First-principles data

Crystal & System & Theory & Remark & Vacuum level shift on adsorption [eV] \\
\hline
RuO4 on the Si(100)-(2×1):H surface, one H on every dimer atom & undissociated, 0.85 molecules/nm² & r2SCAN+rVV10 & the gap nearly closes, so it's sensitive to the cell and method; at best metastable, as a reacted form is lower in r2SCAN+rVV10; a bond of the surface opens & 0.32 \\